Calculated properties

K2PdH3Br in Amm2 | HSE03 | computed E_gap: 3.33 eV
calcium aluminum telluride (CaAl2Te4) in I422, (100)-oriented surface, 8.0 Å film | HSE06 | computed E_gap: 2.79 eV
calcium silver copper arsenide (Ca2AgCu4As3) in P-4m2 | HSE06 | computed E_gap: 0.00 eV
Mg2PdAl intermetallic in P63/mmc, (0001)-oriented surface, 17.2 Å film | HSE06 | computed E_gap: 0.00 eV
titanium silicide (Ti2Si) in P-62m, (10-10)-oriented surface, 5.9 Å film | LDA | computed E_gap: 0.00 eV
plutonium telluride (PuTe2) in P4/nmm | HSE06 | computed E_gap: 0.00 eV
YNi4SnAl2 intermetallic in C2/m | BEEF-vdW | computed E_gap: 0.00 eV
Ag5SF4 in I4/m, (110) surface, 11.0 Å film | HSE06 | computed E_gap: 0.00 eV
lanthanum yttrium oxide (LaYO3) in P-6m2 | B1WC | computed E_gap: 3.12 eV
NbMo3S4Se4 in Cm, 2D sheet, 1 layer | HSE06+D3(BJ) | computed E_gap: 0.00 eV
Sc4GeO8 in C2/m, (110) surface, 8.9 Å film | r2SCAN+D3(BJ) | computed E_gap: 4.13 eV
Ni2AuGa, (100) film, about 9 Å thick (on the ordered crystal's own axes), with Pd for the outermost Ni | HSE06 | computed E_gap: 0.00 eV
BaAuAl2Ge in I4mm, (100) surface, 13.3 Å film | SOGGA | computed E_gap: 0.00 eV
Zr6Ga2Al intermetallic in P-62m, (10-10)-oriented surface, 19.5 Å film | HSEsol | computed E_gap: 0.00 eV
V4InC2As in P-6m2, (11-20) surface, 7.6 Å film | HISS | computed E_gap: 0.00 eV
Nb2MnPd intermetallic in P4/mmm, (110)-oriented surface, 8.1 Å film | BLYP | computed E_gap: 0.00 eV